First-principles data

RbAuC2N2 (space group R-3), +1.6% biaxial strain in the (0001) plane, other dimensions held by HSE06@PBE → calculated lowest direct bandgap 4.363 eV